Within r2SCAN, Ni4ZnSb2 in R3m is found to have an average volume per atom of 14.2 Å3/atom.